* Si-N bond scission by aqueous HF in Si(NH2)2F-NHSiH3 (a model cluster for Si3N4), 4 added explicit waters, c(etchant) = 1 mol/L, along the associative path: r²SCAN-D4/SMD//B3LYP-D4 (remark: this method missed its lab check; the change with temperature is unreliable; probably overstates the barrier, as another protonated group would leave first; ωB97M-V's Si-N barriers are far below those from measured etch rates) log10 of the Eyring rate per bond in s⁻¹ (80 °C, 1 mol/L of etchant) 4.8
* the aqueous oxidation of the Si-Si bond of SiF3-SiH3 (a cluster model of silicon) by HO2⁻, 3 further explicit waters, etchant at 1 mol/L, multistep oxidation: ωB97M-V/C-PCM//B3LYP-D4 (remark: this method missed its lab check; the change with temperature is unreliable) log10 of the Eyring rate per bond in s⁻¹ (80 °C, 1 mol/L of etchant) 2.2
* the aqueous oxidation of the Si-Si bond of Si(SiH3)2(OH)-SiH3 (a cluster model of silicon) by H2O2 with F⁻, 3 further explicit waters, etchant at 1 mol/L, its parts already together, multistep oxidation: LC-ωPBE-D3(BJ)/SMD//B3LYP-D4 (remark: this method missed its lab check; the change with temperature is unreliable) log10 of the Eyring rate per bond in s⁻¹ (80 °C, 1 mol/L of preassociated etchant) -3.2
* the aqueous cleavage of the Mo-O bond of MoO2(OH)-OMoO2OH (a cluster model of MoO3) by H3PO4, 3 further explicit waters, etchant at 1 mol/L, a path on which the metal first binds the new group: PBE0-D3(BJ)/SMD//B3LYP-D4 (remark: this method missed its lab check; the change with temperature is unreliable; the metal has fewer neighbors than in many solids, so may react far more easily than its film; the metal may hold too few waters; ωB97M-V's barriers on metals are below measured ones; forms with a further bridge, which can be much lower, were left out) log10 of the Eyring rate per bond in s⁻¹ (80 °C, 1 mol/L of etchant) 8.8, log10 of the Eyring rate per bond in s⁻¹ (160 °C, 1 mol/L of etchant) 8.0
* acid hydrolysis of the V–O bond in the V2O5 cluster model VO(OH)2-OVO(OH)2 by aqueous H3O⁺, extra explicit H2O: 3, etchant: 1 mol/L, reaction type: hydrolysis: ωB97M-V/C-PCM//B3LYP-D4 (remark: this method missed its lab check; the change with temperature is unreliable; probably too high, as the hydronium must stay beside the bond; the metal has fewer neighbors than in many solids, so may react far more easily than its film; the metal may hold too few waters; ωB97M-V's barriers on metals are below measured ones; forms with a further bridge, which can be much lower, were left out) log10 of the Eyring rate per bond in s⁻¹ (80 °C, 1 mol/L of etchant) -1.3, log10 of the Eyring rate per bond in s⁻¹ (160 °C, 1 mol/L of etchant) -0.7
* the aqueous cleavage of the Si-Si bond of Si(SiH3)(NH2)(OH)-SiH3 (a cluster model of silicon with nitrogen) by water, 3 further explicit waters, in pure water, associative path: ωB97M-V/C-PCM//B3LYP-D4 (remark: this method missed its lab check; the change with temperature is unreliable) log10 of the Eyring rate per bond in s⁻¹ (80 °C, in pure water) -0.1, log10 of the Eyring rate per bond in s⁻¹ (160 °C, in pure water) 0.6
* the aqueous cleavage of the Si-N bond of Si(NH2)3-N(CH3)2 (a cluster model of SiCN) by water (helped by H3PO4), 3 further explicit waters, etchant at 1 mol/L, associative path: PBE0-D3(BJ)/SMD//B3LYP-D4 (remark: this method missed its lab check; the change with temperature is unreliable; probably overstates the barrier, as another protonated group would leave first; ωB97M-V's Si-N barriers are far below those from measured etch rates) log10 of the Eyring rate per bond in s⁻¹ (80 °C, 1 mol/L of etchant) 1.0, log10 of the Eyring rate per bond in s⁻¹ (160 °C, 1 mol/L of etchant) 3.4
* Si-N cleavage reaction in silicon nitride wet etching by aqueous OH⁻ (model cluster Si(NHSiH3)2(OH)-NHSiH3), 3 added explicit waters, c(etchant) = 1 mol/L, along the associative path: r²SCAN-D4/SMD//B3LYP-D4 (remark: this method missed its lab check; the change with temperature is unreliable; ωB97M-V's Si-N barriers are far below those from measured etch rates) log10 of the Eyring rate per bond in s⁻¹ (80 °C, 1 mol/L of etchant) 4.2
* the aqueous cleavage of the Si-Si bond of SiH2-SiH2 in the ring SiH2(SiH2)3 (a cluster model of amorphous silicon) by water, 3 further explicit waters, in pure water, direct path with no adduct: LC-ωPBE-D3(BJ)/SMD//B3LYP-D4 (remark: this method missed its lab check; the change with temperature is unreliable) log10 of the Eyring rate per bond in s⁻¹ (80 °C, in pure water) -3.9, log10 of the Eyring rate per bond in s⁻¹ (160 °C, in pure water) -2.1
* OH⁻-induced Si–C bond scission in Si(CH3)3–CH3 (low-k OSG cluster model) in aqueous solution, with 3 extra water molecules treated explicitly, 1 mol L⁻¹ etchant, direct pathway involving no adduct: PBE0-D3(BJ)/SMD//B3LYP-D4 (remark: this method missed its lab check; the change with temperature is unreliable; B3LYP-D4 and ωB97M-V disagree, so the saddle may be misplaced) log10 of the Eyring rate per bond in s⁻¹ (80 °C, 1 mol/L of etchant) -15.8
* aqueous-phase reaction of HF with Si(SiH3)F2-SiH3 (Si cluster model) that breaks the Si-Si bond, 2 added explicit waters, c(etchant) = 1 mol/L, along the associative path: r²SCAN-D4/SMD//B3LYP-D4 (remark: this method missed its lab check; the change with temperature is unreliable) log10 of the Eyring rate per bond in s⁻¹ (80 °C, 1 mol/L of etchant) -0.3
* hydrolysis of the Si–O bond of Si(OSiH3)2(CH3)-OSiH3 (a low-k organosilicate cluster model) in aqueous solution, in neat water with 3 additional explicit waters, associative route: DLPNO-CCSD(T)/CBS//B3LYP-D4 plus ωB97M-V/SMD solvation (remark: this method missed its lab check; the change with temperature is unreliable) log10 of the Eyring rate per bond in s⁻¹ (80 °C, in pure water) -7.8, log10 of the Eyring rate per bond in s⁻¹ (160 °C, in pure water) -5.9
* Ge-N scission by HF2⁻ at an oxidized Ge nitride surface (aqueous, cluster model Ge(OH)3-NH2), 3 added explicit waters, c(etchant) = 1 mol/L, along the associative path: LC-ωPBE-D3(BJ)/SMD//B3LYP-D4 (remark: this method missed its lab check; the change with temperature is unreliable) log10 of the Eyring rate per bond in s⁻¹ (80 °C, 1 mol/L of etchant) 6.5
* Si-N cleavage reaction in silicon nitride wet etching by aqueous NH2O⁻ (model cluster Si(NHSiH3)3-NH2), 3 added explicit waters, c(etchant) = 1 mol/L, along the associative path: LC-ωPBE-D3(BJ)/SMD//B3LYP-D4 (remark: this method missed its lab check; the change with temperature is unreliable; a lower path may exist; ωB97M-V's Si-N barriers are far below those from measured etch rates) log10 of the Eyring rate per bond in s⁻¹ (80 °C, 1 mol/L of etchant) 0.7
* aqueous Si(CH2SiH3)(OH)2-CH2SiH3 + H2O reaction (Si–C cleavage, cluster model of SiC or SiCO), neat H₂O, direct path not via an adduct, 3 added explicit H₂O: ωB97M-V/C-PCM//B3LYP-D4 (remark: this method missed its lab check; the change with temperature is unreliable) log10 of the Eyring rate per bond in s⁻¹ (80 °C, in pure water) -17.3, log10 of the Eyring rate per bond in s⁻¹ (160 °C, in pure water) -13.5
* cleavage of the Ge–Ge bond in the Ge cluster model Ge(GeH3)2(OH)-GeH3 by aqueous OH⁻, 3 added explicit waters, c(etchant) = 1 mol/L, along the associative path: ωB97M-V/C-PCM//B3LYP-D4 (remark: this method missed its lab check; the change with temperature is unreliable; ωB97M-V's barriers for Ge and SiGe are far above those from measured etch rates) log10 of the Eyring rate per bond in s⁻¹ (80 °C, 1 mol/L of etchant) 0.1
* the aqueous cleavage of the Si-N bond of Si(NH2)2F-NHSiH3 (a cluster model of silicon nitride) by OH⁻ with N(CH3)4⁺, 3 further explicit waters, etchant at 1 mol/L, its parts already together, associative path: LC-ωPBE-D3(BJ)/SMD//B3LYP-D4 (remark: this method missed its lab check; the change with temperature is unreliable; probably overstates the barrier, as another protonated group would leave first; ωB97M-V's Si-N barriers are far below those from measured etch rates) log10 of the Eyring rate per bond in s⁻¹ (80 °C, 1 mol/L of preassociated etchant) 4.3
* cleavage of the Si–Si bond in the Si cluster model SiH2(OH)-SiH3 by aqueous OH⁻, 3 added explicit waters, c(etchant) = 1 mol/L, along the associative path: PBE0-D3(BJ)/SMD//B3LYP-D4 (remark: this method missed its lab check; the change with temperature is unreliable) log10 of the Eyring rate per bond in s⁻¹ (80 °C, 1 mol/L of etchant) 4.8
* cleavage of the Si–N bond of Si(OH)2-NH in cyclic Si(OH)2NH(SiH2NH)2, a cluster model for silicon nitride, by aqueous HF2⁻, 3 added explicit waters, c(etchant) = 1 mol/L, along the associative path: LC-ωPBE-D3(BJ)/SMD//B3LYP-D4 (remark: this method missed its lab check; the change with temperature is unreliable; ωB97M-V's Si-N barriers are far below those from measured etch rates) log10 of the Eyring rate per bond in s⁻¹ (80 °C, 1 mol/L of etchant) 1.8
* neutral aqueous hydrolysis of In(OH)2(H2O)–PH2 (a cluster mimicking InP) at the In–P bond, 1 further explicit water, in pure water, hydrolysis: r²SCAN-D4/SMD//B3LYP-D4 (remark: this method missed its lab check; the change with temperature is unreliable; the metal has fewer neighbors than in many solids, so may react far more easily than its film; the metal may hold too few waters; ωB97M-V's barriers on metals are below measured ones) log10 of the Eyring rate per bond in s⁻¹ (80 °C, in pure water) 0.7, log10 of the Eyring rate per bond in s⁻¹ (160 °C, in pure water) 1.5
* oxidation of the Si-Ge bond in the SiGe cluster model SiH2F-GeH3 by aqueous peracetic acid, 3 additional explicit water molecules, 1 M etchant, stepwise oxidation: LC-ωPBE-D3(BJ)/SMD//B3LYP-D4 (remark: this method missed its lab check; the change with temperature is unreliable; ωB97M-V's barriers for Ge and SiGe are far above those from measured etch rates) log10 of the Eyring rate per bond in s⁻¹ (80 °C, 1 mol/L of etchant) -2.0
* rupture of the silicon-silicon dimer bond of Si(OH)-Si by the aqueous OH⁻ anion in a model silicon cluster (a nine-atom cage taken from Si(100) and passivated with hydrogen), with 3 extra water molecules treated explicitly, 1 mol L⁻¹ etchant, direct pathway involving no adduct: r²SCAN-D4/SMD//B3LYP-D4 (remark: this method missed its lab check; the change with temperature is unreliable; a lower path may exist) log10 of the Eyring rate per bond in s⁻¹ (80 °C, 1 mol/L of etchant) 2.8
* aqueous cleavage of the Si-As bond of SiH2(OH)-AsH2 (a cluster model of arsenic-doped silicon) by OH⁻, 3 added explicit waters, c(etchant) = 1 mol/L, along the associative path: PBE0-D3(BJ)/SMD//B3LYP-D4 (remark: this method missed its lab check; the change with temperature is unreliable) log10 of the Eyring rate per bond in s⁻¹ (80 °C, 1 mol/L of etchant) 4.2
* aqueous-phase Ge–O bond-breaking reaction between HF and Ge(OH)3-OH, 3 added explicit waters, c(etchant) = 1 mol/L, along the associative path: LC-ωPBE-D3(BJ)/SMD//B3LYP-D4 (remark: this method missed its lab check; the change with temperature is unreliable) log10 of the Eyring rate per bond in s⁻¹ (80 °C, 1 mol/L of etchant) 5.0